Simulation summary

With r2SCAN meta-GGA, we obtain for Os$_2$Al$_3$ [I4/mmm, tetragonal] a shear modulus of 131 GPa and a Young's modulus of 328 GPa.
Calculations on ScPtBi [F-43m] with r2SCAN meta-GGA yield a shear modulus of 48 GPa and a Young's modulus of 126 GPa.
With r2SCAN+U, we obtain for 2H-CuAlO$_2$ [P6$_3$/mmc, hexagonal] a shear modulus of 83 GPa and a Young's modulus of 218 GPa.
Calculations on HfCoGa [P-62m, hexagonal] with r2SCAN meta-GGA yield a shear modulus of 80 GPa and a Young's modulus of 205 GPa.
With r2SCAN meta-GGA, we obtain for Na$_2$Al$_2$TeS$_3$ [Fmm2, orthorhombic] a shear modulus of 15 GPa and a Young's modulus of 37 GPa.
Calculations on La$_6$OsO$_{12}$ [R-3, rhombohedral] with r2SCAN meta-GGA yield a shear modulus of 52 GPa and a Young's modulus of 138 GPa.
Calculations on Ti$_3$NbIn$_2$N$_2$ [P3m1, trigonal] with r2SCAN meta-GGA yield a shear modulus of 87 GPa and a Young's modulus of 220 GPa.
With r2SCAN meta-GGA, we obtain for Co$_2$FeGa [Fm-3m, cubic] a shear modulus of 105 GPa and a Young's modulus of 269 GPa.
Calculations on FeUO4 [Pbcn] with r2SCAN meta-GGA yield a shear modulus of 65 GPa and a Young's modulus of 173 GPa.
Calculations on CuMg$_2$InSe$_4$ [Cm, monoclinic] with r2SCAN meta-GGA yield a shear modulus of 19 GPa and a Young's modulus of 51 GPa.
With r2SCAN meta-GGA, we obtain for Sc$_6$Bi$_5$Te [C2/m, monoclinic] a shear modulus of 38 GPa and a Young's modulus of 95 GPa.
Calculations on BiAl(BO3)2 [R-3, #148] with r2SCAN meta-GGA yield a shear modulus of 81 GPa and a Young's modulus of 210 GPa.
Calculations on Ba$_3$Si$_6$O$_{12}$N$_2$ [P-3, trigonal] with r2SCAN+rVV10 yield a shear modulus of 50 GPa and a Young's modulus of 124 GPa.
Calculations on RbK2Au3P2 [R-3m, #166] with r2SCAN+rVV10 yield a shear modulus of 12 GPa and a Young's modulus of 33 GPa.
With r2SCAN+rVV10, we obtain for Sr3Cu2Sc2O5S2 [I4/mmm] a shear modulus of 52 GPa and a Young's modulus of 133 GPa.
Calculations on Zn$_2$Co$_3$O$_8$ [P6$_3$mc, hexagonal] with r2SCAN meta-GGA yield a shear modulus of 69 GPa and a Young's modulus of 184 GPa.
Calculations on dolomite (CaMg(CO$_3$)$_2$) with r2SCAN+rVV10 yield a shear modulus of 48.9 GPa and a Young's modulus of 127 GPa. Experiment gives CaMg(CO3)2 (R-3) a shear modulus of 45 GPa (dolomite) and a Young's modulus of 116.6 GPa (dolomite).
With r2SCAN meta-GGA, we obtain for Mo$_5$B$_6$ [Cmmm, orthorhombic] a shear modulus of 204 GPa and a Young's modulus of 505 GPa.
Calculations on ThIrBi [F-43m, cubic] with r2SCAN meta-GGA yield a shear modulus of 47 GPa and a Young's modulus of 125 GPa.
With r2SCAN+rVV10, we obtain for V3Ni [Pm-3n] a shear modulus of 107 GPa and a Young's modulus of 275 GPa.
With r2SCAN meta-GGA, we obtain for CaMgF4 [Cmc21] a shear modulus of 31 GPa and a Young's modulus of 82 GPa.
With r2SCAN meta-GGA, we obtain for Bi$_5$Ir$_2$O$_{12}$ [C2/m, monoclinic] a shear modulus of 48 GPa and a Young's modulus of 128 GPa.
Calculations on Mn3Rh [Cmcm] with r2SCAN meta-GGA yield a shear modulus of 62 GPa and a Young's modulus of 158 GPa.
With DFT (PBEsol), we obtain for VNiGa [P6$_3$/mmc, hexagonal] a shear modulus of 78 GPa and a Young's modulus of 203 GPa.